Calculated properties

tetragonal Sr3MgFe2O6 (P4/mmm) by PET-OMat-S (machine-learned potential) → lowest zone-centre optic mode frequency (negative when imaginary) -40.72 cm⁻¹
cubic SrNbO3 by TPSS (remark: doubtful) → DOS within ~0.2 eV of EF 0.253 states/eV per atom